A Nb dopant on a W site in a sheet of Cu₂WP₂Cl₂ (1 out of 4) was studied in HSE06 hybrid DFT (remark: doubtful), where its ionisation energy equals 5.03 eV.

Within DFT-LDA, the (100) facet of In₂GaSb₃ in I4̄m2 (9.2 Å thick film) is found to have an ionisation energy of 4.74 eV.

Within DFT-LDA, a 2D form of boric oxide in R3̄c (1 layer thick) is found to have an ionisation energy of 7.41 eV.

The (100) facet of ordered Hf₀.₅Zr₀.₅O₂ in P2₁ (10.2 Å thick film) was studied in DFT (PBE), where its ionisation energy equals 7.23 eV.

Within HSE06@PBE, the (110) facet of cubic potassium silicofluoride (8.8 Å thick film) is found to have an ionisation energy of 10.12 eV.

The (112̄0) facet of ordered Mg₀.₅Zn₀.₅Te in P3m1 (6.7 Å thick film) was studied in HSE06@PBE, where its ionisation energy equals 6.12 eV.

Within DFT (PBEsol), the (112̄0) facet of CdGePAs in R3m (8.2 Å thick film) is found to have an ionisation energy of 5.08 eV.

A 2D form of ordered In₀.₇₅Ga₀.₂₅Se₀.₇₅S₀.₂₅ was studied in optB86b-vdW, where its ionisation energy equals 6.10 eV.

The (100) facet of PbSn₄Se₅ in I4/mmm (4.3 Å thick film) was studied in DFT-LDA, where its ionisation energy equals 5.02 eV.

The (101̄0) facet of B4 magnesium monoxide (5.7 Å thick film) was studied in DFT (PBEsol), where its ionisation energy equals 5.62 eV. As measured, MgO (Fm-3m) has an ionisation energy of 9.1 eV (UPS).

The (110) facet of Li₂ClF in P4/mmm (11.8 Å thick film) was studied in DFT-LDA, where its ionisation energy equals 7.55 eV.

Within r2SCAN+D3(BJ)-ATM, the (112̄0) facet of ordered Sc₀.₅In₀.₅N in P3m1 (8.9 Å thick film) is found to have an ionisation energy of 4.71 eV.

Within HSEsol, the (010) facet of Sb₂SeTe₂ in Cm (8.4 Å thick film) is found to have an ionisation energy of 5.38 eV.

The (112̄0) facet of Sc₃C₂F in P3̄m1 (9.9 Å thick film) was studied in vdW-DF2, where its ionisation energy equals 3.04 eV.

The (10-10) surface of In6PN5 in P31m (5.5 Å film) was studied in DFT-LDA, where its ionisation energy equals 5.47 eV.

Within DFT (PBE), the (112̄0) facet of ordered In₀.₆Al₀.₄P in R3m (8.2 Å thick film) is found to have an ionisation energy of 5.45 eV.